Calculated properties

Q: What does HSE06 give for W-doped polar orthorhombic (Pca2_1) Hf₀.₅Zr₀.₅O₂ with W on 12.5% of the cation sites and compensating vacancies on 6.25% of the cation sites (unstressed, disorder represented by a single Zr₁₄Hf₁₂W₄O₆₄ quasirandom cell) (remark: not checked against measurements; the polar phase is strongly distorted)?
A: The tr(ε_∞)/3 is 4.50.

Task: estimate the PBEsol result for P42/nmc tetragonal ZrO₂, Ca on 9.38% of cation sites, compensating O vacancies on 4.69% of O sites (unstressed, disorder represented by a single Zr₂₉Ca₃O₆₁ quasirandom cell) (remark: not checked against measurements; the tetragonal cell is distorted, and is tetragonal only on average).
Answer: tr(ε_∞)/3 5.35

Task: estimate the LDA result for monoclinic P21/c HfO₂ with 18.8% cation-site Sm doping and 4.69% of O sites vacant for charge compensation (unstressed, disorder represented by a single Hf₂₆Sm₆O₆₁ quasirandom cell) (remark: not checked against measurements).
Answer: tr(ε_∞)/3 4.83

Task: estimate the r2SCAN result for monoclinic P21/c ZrO₂ with 6.25% cation-site Nd doping and 1.56% of O sites vacant for charge compensation (unstressed, disorder represented by a single Zr₃₀Nd₂O₆₃ quasirandom cell) (remark: not checked against measurements).
Answer: tr(ε_∞)/3 4.81

Q: What does r2SCAN give for polar Pca2₁ ZrO₂ containing Yb on 6.25% of cation sites together with compensating O-site vacancies on 1.56% of O sites (unstressed, disorder represented by a single Zr₃₀Yb₂O₆₃ quasirandom cell) (remark: not checked against measurements)?
A: The tr(ε_∞)/3 is 4.95.

Task: estimate the HSE06 result for P42/nmc tetragonal HfO₂, Y on 6.25% of cation sites, compensating O vacancies on 1.56% of O sites (unstressed, disorder represented by a single Hf₃₀Y₂O₆₃ quasirandom cell) (remark: not checked against measurements; the tetragonal cell is distorted, and is tetragonal only on average).
Answer: tr(ε_∞)/3 4.38

Q: What does HSE06 give for t-phase Hf₀.₅Zr₀.₅O₂ (space group P42/nmc) with 6.25 cation% La and 6.25 cation% P (unstressed, disorder represented by a single Hf₁₄Zr₁₄La₂P₂O₆₄ quasirandom cell) (remark: not checked against measurements; the tetragonal cell is distorted, and is tetragonal only on average; the cell is held, and may deform if free)?
A: The tr(ε_∞)/3 is 4.42.

Q: What does LDA give for Si-doped tetragonal HfO₂ (P42/nmc) with 6.25% of the cation sites substituted (epitaxially strained to the (111) plane of the polar phase at +1% biaxial strain, in its own lowest-energy orientation, single Hf₃₀Si₂O₆₄ SQS) (remark: not checked against measurements; the tetragonal cell is distorted, and is tetragonal only on average)?
A: The tr(ε_∞)/3 is 5.04.

Q: What does r²SCAN+rVV10 give for polar orthorhombic (Pca21) HfO2 with Sc on 12.5% of the cation sites and compensating vacancies on 3.12% of the O sites (stress-free, one quasi-random Hf28Sc4O62 cell) (remark: not checked against measurements)?
A: The tr(ε_∞)/3 is 4.67.

Q: What does r²SCAN+rVV10 give for monoclinic P21/c Hf₀.₇₅Zr₀.₂₅O₂ with 6.25% cation-site Ga doping and 1.56% of O sites vacant for charge compensation (unstressed, disorder represented by a single Hf₂₃Zr₇Ga₂O₆₃ quasirandom cell) (remark: not checked against measurements)?
A: The tr(ε_∞)/3 is 4.59.

Task: estimate the HSE06 result for polar Pca2₁ ZrO₂ containing Lu on 18.8% of cation sites together with compensating O-site vacancies on 4.69% of O sites (unstressed, disorder represented by a single Zr₂₆Lu₆O₆₁ quasirandom cell) (remark: not checked against measurements; the polar phase is strongly distorted).
Answer: tr(ε_∞)/3 4.46

Q: What does PBEsol give for polar Pca2₁ Hf₀.₅Zr₀.₅O₂ containing Cr on 12.5% of cation sites together with compensating O-site vacancies on 3.12% of O sites (unstressed, disorder represented by a single Hf₁₄Zr₁₄Cr₄O₆₂ quasirandom cell) (remark: not checked against measurements)?
A: The tr(ε_∞)/3 is 5.55.

Task: estimate the HSE06 result for Te-doped tetragonal Hf₀.₅Zr₀.₅O₂ (P42/nmc) with 12.5% of the cation sites substituted (unstressed, disorder represented by a single Hf₁₄Zr₁₄Te₄O₆₄ quasirandom cell) (remark: not checked against measurements; the tetragonal cell is distorted, and is tetragonal only on average; the cell is held, and may deform if free).
Answer: tr(ε_∞)/3 4.61

Task: estimate the r2SCAN result for polar Pca2₁ ZrO₂ containing Y on 12.5% of cation sites together with compensating O-site vacancies on 3.12% of O sites ((111) layer biaxially strained by +2%, one Zr₂₈Y₄O₆₂ quasirandom cell, no configurational averaging) (remark: not checked against measurements; the polar phase is strongly distorted; a more distorted form of the stress-free polar phase is lower).
Answer: tr(ε_∞)/3 4.81

Q: What does PBEsol give for tetragonal (P42/nmc) HfO2 with Ba on 6.25% of the cation sites and compensating vacancies on 3.12% of the O sites (clamped to the polar phase's (001) plane at 0% biaxial strain, in its own lowest orientation, one quasi-random Hf30Ba2O62 cell) (remark: not checked against measurements; the tetragonal cell is distorted, and is tetragonal only on average)?
A: The tr(ε_∞)/3 is 5.05.

Task: estimate the LDA result for W-doped polar orthorhombic (Pca2_1) HfO₂ with W on 12.5% of the cation sites and compensating vacancies on 6.25% of the cation sites (unstressed, disorder represented by a single Hf₂₆W₄O₆₄ quasirandom cell) (remark: not checked against measurements).
Answer: tr(ε_∞)/3 5.32

Task: estimate the HSE06 result for HfO₂:La,Nb (12.5 and 12.5 cat%, respectively) in the monoclinic P21/c phase (unstressed, disorder represented by a single Hf₂₄La₄Nb₄O₆₄ quasirandom cell) (remark: not checked against measurements).
Answer: tr(ε_∞)/3 4.40

Task: estimate the HSE06 result for t-phase Hf₀.₅Zr₀.₅O₂ (space group P42/nmc) with 12.5 cation% Gd and 12.5 cation% Ta (unstressed, disorder represented by a single Hf₁₂Zr₁₂Gd₄Ta₄O₆₄ quasirandom cell) (remark: not checked against measurements; the tetragonal cell is distorted, and is tetragonal only on average).
Answer: tr(ε_∞)/3 4.57

Task: estimate the r2SCAN result for tetragonal (P42/nmc) HfO2 (clamped to the polar phase's (101) plane at -2% biaxial strain, in its own lowest orientation) (remark: not checked against measurements).
Answer: tr(ε_∞)/3 4.73

Q: What does r2SCAN give for ZrO₂ in the monoclinic P21/c phase, Ta substituting on 3.12% of cation sites and N on 1.56% of anion sites (unstressed, disorder represented by a single Zr₃₁TaO₆₃N quasirandom cell) (remark: not checked against measurements)?
A: The tr(ε_∞)/3 is 4.93.

Q: What does r2SCAN give for monoclinic P21/c ZrO₂ with 3.12% cation-site Zn doping and 1.56% of O sites vacant for charge compensation (unstressed, disorder represented by a single Zr₃₁ZnO₆₃ quasirandom cell) (remark: not checked against measurements)?
A: The tr(ε_∞)/3 is 4.81.

Q: What does PBEsol give for polar orthorhombic (Pca21) ZrO2 with N on 1.56% of the anion sites and F on 1.56% of the anion sites (Zr₃₂O₆₂NF supercell, cell shape and volume relaxed to zero stress) (remark: not checked against measurements)?
A: The tr(ε_∞)/3 is 5.54.

Task: estimate the r2SCAN result for tetragonal (P42/nmc) Hf0.5Zr0.5O2 with Ba on 3.12% of the cation sites and compensating vacancies on 1.56% of the O sites (clamped to the polar phase's (001) plane at +2% biaxial strain, in its own lowest orientation, one quasi-random Zr16Hf15BaO63 cell) (remark: not checked against measurements; the tetragonal cell is distorted, and is tetragonal only on average).
Answer: tr(ε_∞)/3 4.76

Q: What does PBEsol give for Al-doped t-HfO₂ (P42/nmc, 6.25% cation substitution, 1.56% of O sites vacant for charge compensation, dopants filling successive cation planes normal to the polar-phase c axis) (Hf₃₀Al₂O₆₃ supercell, cell shape and volume relaxed to zero stress) (remark: not checked against measurements; the tetragonal cell is distorted, and is tetragonal only on average)?
A: The tr(ε_∞)/3 is 5.01.

Q: What does LDA give for Gd,Si-codoped t-ZrO₂ (P42/nmc) with 6.25% Gd and 3.12% Si on the cation sublattice and 1.56% of O sites vacant for charge compensation (unstressed, disorder represented by a single Zr₂₉Gd₂SiO₆₃ quasirandom cell) (remark: not checked against measurements)?
A: The tr(ε_∞)/3 is 5.44.

Task: estimate the r²SCAN+rVV10 result for P42/nmc tetragonal ZrO₂, Mg on 6.25% of cation sites, compensating O vacancies on 3.12% of O sites (epitaxially strained to the (111) plane of the polar phase at +2% biaxial strain, in its own lowest-energy orientation, single Zr₃₀Mg₂O₆₂ SQS) (remark: not checked against measurements; the tetragonal cell is distorted, and is tetragonal only on average).
Answer: tr(ε_∞)/3 4.91

Q: What does PBEsol give for P42/nmc Hf₀.₅Zr₀.₅O₂ containing 6.25 cation% Sc, compensating O vacancies on 1.56% and further uncompensated O vacancies on 1.56% of the O sites (unstressed, disorder represented by a single Hf₁₅Zr₁₅Sc₂O₆₂ quasirandom cell) (remark: not checked against measurements; the tetragonal cell is distorted, and is tetragonal only on average)?
A: The tr(ε_∞)/3 is 5.54.

Q: What does PBEsol give for tetragonal (P42/nmc) ZrO2 with uncompensated vacancies on 1.56% of the O sites (clamped to the polar phase's (001) plane at 0% biaxial strain, in its own lowest orientation, Zr32O63 cell) (remark: not checked against measurements)?
A: The tr(ε_∞)/3 is 5.78.

Q: What does r²SCAN+rVV10 give for HfO₂:Ti (Pca2₁, Ti on 9.38% of cation sites) (unstressed, disorder represented by a single Hf₂₉Ti₃O₆₄ quasirandom cell) (remark: not checked against measurements)?
A: The tr(ε_∞)/3 is 4.93.

Task: estimate the r²SCAN+rVV10 result for t-Hf₀.₅Zr₀.₅O₂ (P42/nmc) with 9.38% N on the anion sites and 4.69% compensating O vacancies (per O site) (unstressed, disorder represented by a single Hf₁₆Zr₁₆O₅₅N₆ quasirandom cell) (remark: not checked against measurements).
Answer: tr(ε_∞)/3 5.22

Q: What does HSE06 give for P42/nmc tetragonal HfO₂, Ni on 9.38% of cation sites, compensating O vacancies on 4.69% of O sites (unstressed, disorder represented by a single Hf₂₉Ni₃O₆₁ quasirandom cell) (remark: not checked against measurements; the tetragonal cell is distorted, and is tetragonal only on average)?
A: The tr(ε_∞)/3 is 4.38.

Task: estimate the LDA result for Pca2₁ ZrO₂ with Lu on 3.12% and Nb on 3.12% of the cation sites (unstressed, disorder represented by a single Zr₃₀LuNbO₆₄ quasirandom cell) (remark: not checked against measurements).
Answer: tr(ε_∞)/3 5.53